Computed values

3R-molybdenum disulfide (R3m), Na_Mo center
functional: HSE
nearest-neighbour distance dNN of Na (neighbour: S), charge 0: 2.57 Å
displacement of Na from the lattice site in charge state 0: 0.06 Å
nearest-neighbour distance dNN of Na (neighbour: S), charge -1: 2.57 Å
displacement of Na from the lattice site in charge state -1: 0.03 Å
nearest-neighbour distance dNN of Na (neighbour: S), charge -2: 2.56 Å
displacement of Na from the lattice site in charge state -2: 0.04 Å